Simulation summary

Task: estimate the rVV10 result for C4OS5 in #7 (at 8 GPa) (remark: doubtful).
Answer: electron band mass 1.55 mₑ

Task: estimate the revTPSS result for scheelite-type O4VY (remark: doubtful).
Answer: electron band mass 2.98 mₑ

Task: estimate the r2SCAN+rVV10 result for Ti2SnPtS8 in P3m1.
Answer: electron band mass 0.92 mₑ

Q: What does r²SCAN give for Ga2Al3N5 in Imm2 (+2.25% shear strain between [001] and [100])?
A: The electron band mass is 0.27 mₑ.

Task: estimate the DFT-LDA result for N in #15 (at 2 GPa).
Answer: electron band mass 1.69 mₑ

Task: estimate the GGA-PBEsol result for F6HgZr in #163.
Answer: electron band mass 0.79 mₑ

Q: What does PBEsol+D3 give for As2S2Se in R3m (+1% biaxial strain in the (0001) plane, other dimensions held)?
A: The electron band mass is 0.17 mₑ.

Q: What does AM05+U give for O2Zr in #152?
A: The electron band mass is 0.79 mₑ.

Task: estimate the r²SCAN result for AgCN in P6mm.
Answer: electron band mass 0.45 mₑ

Q: What does SCAN give for Xe in #229?
A: The electron band mass is 0.46 mₑ.

Task: estimate the r²SCAN result for Hf4S6Se4Zr in #156.
Answer: electron band mass 0.63 mₑ

Q: What does PBEsol+D3 give for Br6K2Pb in #87?
A: The electron band mass is 0.30 mₑ.

Q: What does DFT-LDA give for C10H6F6N2O2 in #2 (remark: doubtful)?
A: The electron band mass is 2.26 mₑ.

Task: estimate the GGA-PBEsol result for HfO6Sn2Sr in #216 (remark: doubtful).
Answer: electron band mass 0.35 mₑ

Q: What does r2SCAN+D3(BJ) give for brownmillerite Ba2In2O5 (uniaxial [010] strain of +2%)?
A: The electron band mass is 0.27 mₑ.

Task: estimate the GGA-PBEsol result for BrCl2Rb in #166 (under biaxial strain of -1% in the (0001) plane).
Answer: electron band mass 0.97 mₑ